Simulation summary

| compound | space group | case | functional | remark | result |
|---|---|---|---|---|---|
| reaction MoO2(acac)2* → MoO(acac)2* + O* on Mo(321) precovered with 7.8 O per nm² | - | 1.67 nm² cell, acac: acetylacetonate | harmonic transition-state theory on RPBE//rev-vdW-DF2 | the barrier may be far too high, as the top wasn't joined to the reactant; no saddle, as the path falls straight to the products; may be too fast, as any rise to the separated fragments isn't counted | log10 of the forward rate constant in s⁻¹ (200 °C) -2.8; log10 of the forward rate constant in s⁻¹ (300 °C) -0.5; log10 of the forward rate constant in s⁻¹ (400 °C) 1.2; log10 of the reaction probability per collision from the gas (300 °C, if the layer doesn't block it) -14.2 |
| phosphosilicate glass (PSG) with P:Si = 1:8 (Si$_{32}$P$_4$O$_{74}$ model) | - | reaction Si-O + CH3OH → Si-OCH3 + H-O of one molecule with one Si-O bond, at the bond with the lowest transition state found | rev-vdW-DF2 on r2SCAN+rVV10 geometries | barely checked against measurements; the glass is a bond-switching model; probably about 0.2 eV too low, to judge by coupled cluster on molecules | activation barrier (from the molecule's lowest state beside the bond) 0.64 eV |
| reaction Si3H8* → SiH3SiH2* + SiH3* on Si-terminated PtSi(011) (axes b < a < c) precovered with 3.8 CH2CHCH2 per nm² | - | 1.58 nm² cell | RPBE//rev-vdW-DF2 | not checked against measurements | reaction energy (each species adsorbed separately) -0.52 eV |
| CO-precovered Rh(211) (9.4 CO per nm²) with adsorbed CH$_3$ | - | 1.07 nm² cell | rev-vdW-DF2 | the layer rearranges into a higher form than its reference, and a lower one may exist | net Bader charge on the adsorbate -0.04 e; work function change on adsorption 0.04 eV; highest harmonic wavenumber of the adsorbate 3080 cm-1 |
| α-quartz SiO2 | P3221 | Al on Si's site next to interstitial Na, in its lowest form at each charge | DD-r2SCAN | the supercell may bias an open shell's anisotropy; not checked against measurements | slope of the formation energy with tensile biaxial strain in the (001) plane (charge +1, Fermi level at the valence band top) -106 meV/%; slope of the formation energy with tensile strain under uniaxial stress along [100] (charge +1, Fermi level at the valence band top, minimum over orientations) -73 meV/%; slope of the formation energy with tensile strain under uniaxial stress along [100] (charge +1, Fermi level at the valence band top, maximum over orientations) 7 meV/% |
| gallium zinc oxide (amorphous, 5 Ga per 1 Zn) | - | Ga atom (bonded to 4 O; 3.71 Å from the defect) at an O vacancy holding one H (charge +1; as H on metal; the missing O was bonded to 3 Ga; nearest metals Ga at 1.8 Å, Ga at 2.1 Å, Ga at 2.9 Å, Ga at 3.1 Å and Ga at 3.7 Å) | LAK on r2SCAN geometries | such values missed their lab check; a learned potential made the glass; includes a lasting rearrangement of the glass | quadrupole coupling C_Q of ⁷¹Ga -9.0 MHz |
| short-circuited RuAl(110)/Hf$_{0.5}$Zr$_{0.5}$O$_2$(001)/RuAl(110) capacitor with a ferroelectric Pca2_1 film | - | 8 cation planes thick, ordered alloy, CsCl-type RuAl strained to fit the film, abrupt single-domain model, polarization counted from cubic fluorite, with 1/2 O added for each outermost cation at its top interface, polarized away from the top interface, planes counted from the interface that the polarization points away from | r2SCAN+rVV10 | not checked against measurements | mean cation Bader charge in cation plane 1 2.59 e; mean cation Bader charge in cation plane 2 2.67 e; mean cation Bader charge in cation plane 3 2.67 e; mean cation Bader charge in cation plane 4 2.67 e; mean cation Bader charge in cation plane 5 2.67 e; mean cation Bader charge in cation plane 6 2.67 e |
| product complex of the gas-phase ligand exchange Ir(hfac)(CO)2 + Zn(C2H5)2 → Ir(C2H5)(CO)2 + Zn(C2H5)(hfac) | - | singlet; hfac: hexafluoroacetylacetonate | r2SCAN-D4//ωB97X-D3(BJ) | not checked against measurements | enthalpy at 298 K relative to the separated reactants -66.1 kJ/mol |